Crystal	Symmetry	System	Functional	Remark	Result
diamond-cubic Ge	-	hydrogen interstitial (H_i), charge +1, no free-carrier scattering	HSE06 (partly with r2SCAN force constants) + T-matrix and Boltzmann transport	the same calculation in r2SCAN missed its lab check on dopants that give free carriers; rough, as an atom is too loosely held to be harmonic	defect concentration for a 10% reduction in lattice thermal conductivity at room temperature 5.7e+19 per cm³
gaseous SiH2(OH)2	-	name: dihydroxysilane	ωB97M-V//ωB97X-D3(BJ)	-	energy of the relaxed cation relative to the cation at the neutral geometry -0.86 eV
gas-phase reaction Ti(NHMe)(NMe2)3 → TiH(NMe2)3 + HN=CH2	-	-	CCSD(T)//PBE0-D3(BJ)	not checked against measurements	ΔH(298 K) of reaction 195.4 kJ mol⁻¹
borosilicate glass with four B to 15 Si (modelled as Si30B8O72)	-	reaction B-O + NH3 → B-NH2 + H-O of one molecule with one B-O bond, at one 1.36 Å bond picked as typical, with the attacked B bonded to 3 O, and the leaving O to 1 B and 1 Si at an angle of 125° to the bond, in the product	r2SCAN+rVV10	the glass is a bond-switching model	r(B_attacked–O_leaving) 2.51 Å; B···N separation of the attacked centre and the guest molecule's N 1.40 Å; N(molecule)–H(transferred) distance 3.58 Å; r(leaving O···transferred H) 0.96 Å
a free-standing (100) film of 12 cation layers cut from polar orthorhombic (Pca21) Hf0.5Zr0.5O2	-	polar axis c, Hf and Zr in alternate planes, bare	r2SCAN+rVV10	not checked against measurements	diagonal component of the surface stress tensor along the 5.04 Å cell edge (tension positive) 1.24 N/m; surface stress σs perpendicular to the 5.04 Å cell vector (negative if compressive) 1.03 N/m; shear surface stress along the 5.04 Å cell edge (absolute value) 5.62 N/m
GaN in the NaCl (B1) structure containing 25% magnesium and 12.5% niobium on the metal sites	-	stress-free, one quasi-random Ga30Mg12Nb6N48 cell	LDA	the same calculation in HSE06 missed its lab check	calculated E_gap (counting any defect levels) 1.54 eV
the reaction CH3CH(CH3)NCCH3* → CH3C(CH3)NCCH3* + H* on Si-terminated CoSi2(111)	-	-	harmonic transition-state theory on RPBE//rev-vdW-DF2	-	log10(k1/s⁻¹), forward step, T = 200 °C -1.1; log10(k1/s⁻¹), forward step, T = 300 °C 1.3; log10(k1/s⁻¹), forward step, T = 400 °C 2.9; log10 kb (s⁻¹ per site, unit coverages) at 300 °C 5.9
the aqueous cleavage of the Si-Si bond of SiH-Si under the dimer of a nine-atom cage cut from Si(100) and capped with H (a cluster model of silicon) by F⁻	-	3 further explicit waters, etchant at 1 mol/L, direct path with no adduct	ωB97M-V/C-PCM//B3LYP-D4	this method missed its lab check	G_rel of the reactant complex (RC) at 25 °C, with the infinitely separated reactants set to zero 39.4 kJ mol⁻¹; relative Gibbs free energy of TS1 (Si-F bond making, Si-Si bond breaking, 25 °C, separated reactants = 0) 93.7 kJ mol⁻¹; Gibbs free energy of the intermediate (bond cleaved, new group on the central atom) relative to the separated reactants at 25 °C 77.4 kJ mol⁻¹; ΔG‡(TS2, H transfer) measured from the separated reactants at 25 °C 117.2 kJ mol⁻¹; product-complex free energy at 25 °C, referenced to the free reactants -24.9 kJ mol⁻¹
indium gallium zinc oxide (InGaZnO4)	P2/m, monoclinic	nitrogen at the oxygen position paired with silicon at the gallium position (NO–SiGa), Ga and Zn ordered in rows, charge +2, on the O site with 2 Ga at 1.90 Å and 2 Zn at 1.99 to 2.34 Å	r²SCAN	such values missed their lab check	initial-state ΔEB(O 1s), defective minus perfect crystal, for a single atom 3.5 Å from the defect centre (lower signed value of 2 site types there) 0.40 eV; initial-state chemical shift of the oxygen 1s binding energy, referenced to the perfect lattice, for the atom with the higher value of 2 distinct kinds lying 3.5 Å from the centre of the defect 0.67 eV; initial-state O 1s BE shift vs. pristine bulk (one atom, 4.8 Å from defect center) 0.99 eV
the reaction CH3CH2CH2C* → CH3CH2CHC* + H* on Si-terminated tetragonal WSi2(112)	-	-	RPBE//rev-vdW-DF2	-	forward activation barrier from the adsorbed reactant 1.13 eV
elementary step WF4* + * → WF3* + F* on W(110)	-	-	harmonic transition-state theory on RPBE//rev-vdW-DF2	-	log10(k1/s⁻¹), forward step, T = 200 °C 5.3; log10(k1/s⁻¹), forward step, T = 300 °C 6.6; log10(k1/s⁻¹), forward step, T = 400 °C 7.5; log10 kb (s⁻¹ per site, unit coverages) at 300 °C 4.1; log10 of the reaction probability per incident gas molecule at 300 °C 0.0
Rh	Fm-3m, cubic	(111) extrinsic stacking fault	LDA on r2SCAN geometries	not checked against measurements	fault energy per unit area 226 mJ/m²
reaction Zn(iPr-amd)(C2H5)* → Zn(C2H5)* + iPr-amd* on Cu(111)	-	iPr-amd: N,N'-diisopropylacetamidinate	RPBE//rev-vdW-DF2	the top lies below the separated reactants or products	saddle-point energy with respect to the gaseous reactant 0.78 eV
the gas-phase insertion AlCl3 + SiF2 → Al(SiClF2)Cl2	-	-	PW6B95-D3(BJ)//ωB97X-D3(BJ)	-	molar reaction enthalpy ΔrH at T = 298 K -80.3 kJ mol⁻¹
amorphous 3:1:2 indium-gallium-zinc oxide	-	O atom (bonded to 1 Ga and 2 Zn; to 2 Ga and 2 Zn without the defect; 3.69 Å from the defect) at interstitial H (charge +1; as a hydroxyl; nearest metals In at 2.5 Å, Zn at 2.5 Å, Zn at 2.5 Å, Ga at 2.7 Å and Ga at 3.0 Å)	r²SCAN	such values missed their lab check; a learned potential made the glass	¹⁷O quadrupolar coupling constant C_Q -3.44 MHz; EFG asymmetry parameter η 0.87
NH3 adsorbed on Si-terminated NiSi2(111)	-	-	detailed balance with unit sticking on rev-vdW-DF2	this method missed its lab check on binding energies	log10 of the desorption rate constant in s⁻¹ at 200 °C 8.1; log10 of the desorption rate constant in s⁻¹ at 300 °C 9.3; log10 of the desorption rate constant in s⁻¹ at 400 °C 10.1
V_Sn in free-standing monolayer SnO	-	-	rev-vdW-DF2	not checked against measurements	neutral formation energy referenced to α-Sn 3.08 eV; formation energy of the neutral defect under Sn-rich conditions 3.08 eV; formation energy of the neutral defect under O-rich conditions 0.46 eV
amorphous SiO2 with 4.1 OH per nm²	-	reaction O-H* + MoCl5 → O-MoCl4* + HCl at a full inhibitor layer of (3-aminopropyl)triethoxysilane (bound by APTES + H* → SiC7H18NO2* + C2H6O; 1.4 per nm²), less one molecule per cell,, 1.45 nm² cell, gas at 10 Pa	transition-state theory on optB88-vdW//r2SCAN+rVV10	not checked against measurements; an unconfirmed saddle; one patch of a glass that a learned potential made; the slab has a lower form; with estimated vibrations	Arrhenius activation energy at 400 °C, relative to the adsorbed state 1.05 eV; lg(k/s⁻¹) for the reaction starting from the adsorbed state, 400 °C 5.3; log10(k_rev/s⁻¹) at 400 °C 8.9; log10 of the reaction probability per impingement at T = 400 °C -1.2
single H trapped at an O vacancy in amorphous In–Zn–O with an In:Zn cation ratio of 1:1	-	-	r²SCAN	a learned potential made the glass; not checked against measurements; leaves out levels buried in the valence band; some of its traps are shallow in r2SCAN, and may ionise in a larger cell	inter-site standard deviation of the occupied defect-state Kohn-Sham eigenvalue, charge -1 0.17 eV
the gas-phase dissociative ionization e⁻ + GaMe(OMe) → Ga(OMe) + CH3⁺ + 2 e⁻	-	-	PBE0-D3(BJ)//ωB97X-D3(BJ)	not checked against measurements	thermochemical threshold Eth(0 K) 10.93 eV
wurtzite-structure Al0.75Sc0.25N with 8.33% of its cation sites occupied by La	-	(0001) film at -2% biaxial strain, one quasi-random Al32Sc12La4N48 cell, single domain	r²SCAN	the same calculation in r2SCAN+rVV10 missed its lab check	d33,f along the film normal 7.01 pm/V
a-Si3N4 surface bearing 4.3 NH2 groups and 4.3 NH groups per nm²	-	tetrakis(dimethylamido)hafnium adsorbed on a full inhibitor layer of dichlorodimethylsilane (bound by SiMe2Cl2 + H* → SiC2H6Cl* + HCl; 2.6 per nm²), 1.16 nm² cell	ωB97M-V//r2SCAN+rVV10	not checked against measurements; one patch of a glass that a learned potential made; the slab has a lower form	adsorption energy for molecular (undissociated) adsorption, negative if favourable -0.88 eV
amorphous 1:1:2 indium-gallium-zinc oxide	-	In atom (bonded to 6 O at 2.12 to 2.24 Å), defect-free, quenched sample 5	r²SCAN	such values missed their lab check, which had only other elements; a learned potential made the glass	C_Q(¹¹⁵In) 147 MHz; EFG asymmetry parameter η 0.42
bare, unpassivated (100) TiN	-	C atom (bonded to O and Ru; one of 2 alike) of intact adsorbed tricarbonyl(1,3-cyclohexadiene)ruthenium, coverage 0.86 per nm²	PBEsol ΔSCF on r2SCAN+rVV10 geometries	not checked against measurements	core-level C 1s binding-energy shift (relative to C bonded to O and Ru in gaseous Ru(chd)(CO)3, after adding the adsorbate-free surface's work function) -3.81 eV